Simulation summary

Q: What does r²SCAN give for Ba5NbN5 (Pbcm)?
A: The shear modulus G is 23.3 GPa, the Young modulus is 62.5 GPa, the Poisson's ratio (μ) is 0.34, the calculated density is 5.77 g/cm³, the hydrostatic bulk modulus is 66.2 GPa and the universal elastic anisotropy index is 0.20.

Task: estimate the r²SCAN result for Y6RhZn5 (Cmmm).
Answer: shear modulus G 37.0 GPa, Young modulus 94.7 GPa, Poisson's ratio (μ) 0.28, calculated density 6.04 g/cm³, hydrostatic bulk modulus 71.9 GPa and universal elastic anisotropy index 0.27

Q: What does r²SCAN give for ScPt2Zn (I4/mmm)?
A: The shear modulus G is 71.7 GPa, the Young modulus is 189 GPa, the Poisson's ratio (μ) is 0.32, the calculated density is 13.3 g/cm³, the hydrostatic bulk modulus is 174 GPa and the universal elastic anisotropy index is 0.73.

Task: estimate the r²SCAN result for Zr3Al3C5 (P63/mmc).
Answer: shear modulus G 166 GPa, Young modulus 392 GPa, Poisson's ratio (μ) 0.18, calculated density 5.13 g/cm³, hydrostatic bulk modulus 205 GPa and universal elastic anisotropy index 0.03
As measured, it has a shear modulus of 157 GPa (ceramic), a Young's modulus of 374 GPa (ceramic), a density of 5.02 g/cm³ (ceramic) and a bulk modulus of 202 GPa (ceramic).

Q: What does r²SCAN give for β1-NiZn?
A: The shear modulus G is 70.4 GPa, the Young modulus is 186 GPa, the Poisson's ratio (μ) is 0.32, the calculated density is 8.91 g/cm³, the hydrostatic bulk modulus is 171 GPa and the universal elastic anisotropy index is 2.6.

Task: estimate the r²SCAN result for Y8C3NSe3 (R-3m).
Answer: shear modulus G 68.1 GPa, Young modulus 166 GPa, Poisson's ratio (μ) 0.22, calculated density 5.34 g/cm³, hydrostatic bulk modulus 98.7 GPa and universal elastic anisotropy index 0.21

Task: estimate the r2SCAN+rVV10 result for BiSbTe3 (P2/m).
Answer: shear modulus G 18.8 GPa, Young modulus 46.6 GPa, Poisson's ratio (μ) 0.24, calculated density 6.97 g/cm³, hydrostatic bulk modulus 27.3 GPa and universal elastic anisotropy index 1.7

Q: What does r²SCAN give for yttrium oxyfluoride (YOF) (Pnma)?
A: The shear modulus G is 60.8 GPa, the Young modulus is 158 GPa, the Poisson's ratio (μ) is 0.30, the calculated density is 5.00 g/cm³, the hydrostatic bulk modulus is 129 GPa and the universal elastic anisotropy index is 0.49.
Experiment gives YOF (rhombohedral, R-3m) a density of 5.23 g/cm³ (powder, X-ray density, X-ray diffraction).

Task: estimate the r2SCAN+U result for fresnoite-type Ba2VSi2O8.
Answer: shear modulus G 44.2 GPa, Young modulus 114 GPa, Poisson's ratio (μ) 0.29, calculated density 4.47 g/cm³, hydrostatic bulk modulus 83.1 GPa and universal elastic anisotropy index 0.81

Task: estimate the r²SCAN result for Pd2Pt3 (I4/mmm).
Answer: shear modulus G 62.8 GPa, Young modulus 173 GPa, Poisson's ratio (μ) 0.37, calculated density 17.5 g/cm³, hydrostatic bulk modulus 230 GPa and universal elastic anisotropy index 0.58

Task: estimate the r²SCAN result for CaCu2Ga (R-3m).
Answer: shear modulus G 33.5 GPa, Young modulus 85.6 GPa, Poisson's ratio (μ) 0.28, calculated density 5.20 g/cm³, hydrostatic bulk modulus 59.4 GPa and universal elastic anisotropy index 2.6

Task: estimate the r²SCAN result for Y2FeNi2 (Immm).
Answer: shear modulus G 33.6 GPa, Young modulus 89.7 GPa, Poisson's ratio (μ) 0.33, calculated density 6.39 g/cm³, hydrostatic bulk modulus 88.3 GPa and universal elastic anisotropy index 1.1

Q: What does r2SCAN+rVV10 give for Cs2YbCl4 (I4/mmm)?
A: The shear modulus G is 9.3 GPa, the Young modulus is 24.6 GPa, the Poisson's ratio (μ) is 0.32, the calculated density is 3.97 g/cm³, the hydrostatic bulk modulus is 22.4 GPa and the universal elastic anisotropy index is 3.5.

Task: estimate the r²SCAN result for La2CoAl8 (P4/mmm).
Answer: shear modulus G 62.8 GPa, Young modulus 149 GPa, Poisson's ratio (μ) 0.19, calculated density 4.24 g/cm³, hydrostatic bulk modulus 79.1 GPa and universal elastic anisotropy index 0.02

Task: estimate the r²SCAN result for La5Pd (Cmmm).
Answer: shear modulus G 14.4 GPa, Young modulus 37.0 GPa, Poisson's ratio (μ) 0.29, calculated density 6.63 g/cm³, hydrostatic bulk modulus 29.0 GPa and universal elastic anisotropy index 0.48

Task: estimate the r²SCAN result for VWRh6 (P-6m2).
Answer: shear modulus G 147 GPa, Young modulus 379 GPa, Poisson's ratio (μ) 0.29, calculated density 12.9 g/cm³, hydrostatic bulk modulus 296 GPa and universal elastic anisotropy index 0.13

Task: estimate the r²SCAN result for Mg2Ni6N (Fm-3m).
Answer: shear modulus G 60.7 GPa, Young modulus 162 GPa, Poisson's ratio (μ) 0.34, calculated density 6.94 g/cm³, hydrostatic bulk modulus 167 GPa and universal elastic anisotropy index 0.54

Q: What does r²SCAN give for LaPdSbO6 (P-31c)?
A: The shear modulus G is 55.3 GPa, the Young modulus is 147 GPa, the Poisson's ratio (μ) is 0.33, the calculated density is 6.19 g/cm³, the hydrostatic bulk modulus is 143 GPa and the universal elastic anisotropy index is 0.58.

Q: What does r2SCAN+rVV10 give for BaGaN (Pmma)?
A: The shear modulus G is 30.0 GPa, the Young modulus is 73.1 GPa, the Poisson's ratio (μ) is 0.22, the calculated density is 5.41 g/cm³, the hydrostatic bulk modulus is 40.1 GPa and the universal elastic anisotropy index is 1.5.

Task: estimate the r²SCAN result for ScPd5 (Cmmm).
Answer: shear modulus G 59.7 GPa, Young modulus 160 GPa, Poisson's ratio (μ) 0.34, calculated density 10.4 g/cm³, hydrostatic bulk modulus 167 GPa and universal elastic anisotropy index 1.2

Task: estimate the r2SCAN+rVV10 result for Tl2Au2P2Se6 (C2/m).
Answer: shear modulus G 8.9 GPa, Young modulus 24.4 GPa, Poisson's ratio (μ) 0.36, calculated density 7.11 g/cm³, hydrostatic bulk modulus 28.5 GPa and universal elastic anisotropy index 10

Task: estimate the r²SCAN result for Ag5Zn2Al4 (C2/m).
Answer: shear modulus G 35.7 GPa, Young modulus 95.2 GPa, Poisson's ratio (μ) 0.33, calculated density 7.10 g/cm³, hydrostatic bulk modulus 92.6 GPa and universal elastic anisotropy index 0.67

Q: What does r²SCAN give for Zr3Co2Ge4 (C2/m)?
A: The shear modulus G is 77.6 GPa, the Young modulus is 197 GPa, the Poisson's ratio (μ) is 0.27, the calculated density is 7.66 g/cm³, the hydrostatic bulk modulus is 144 GPa and the universal elastic anisotropy index is 0.47.

Task: estimate the r²SCAN result for La2FeC4 (Ibam).
Answer: shear modulus G 44.7 GPa, Young modulus 117 GPa, Poisson's ratio (μ) 0.31, calculated density 5.93 g/cm³, hydrostatic bulk modulus 104 GPa and universal elastic anisotropy index 0.55